aqueous cleavage of the Ge-Si bond of Ge(OSiH3)3-SiH3 (a cluster model of SiGe under its native oxide) by water, 3 additional explicit water molecules, pure water, associative pathway, not the lowest one found by r2SCAN-D4/SMD//B3LYP-D4 (remark: this method missed its lab check; ωB97M-V's barriers for Ge and SiGe are far above those from measured etch rates) -> ΔG‡(25 °C, largest rise from reactants or any earlier minimum) 175.3 kJ mol⁻¹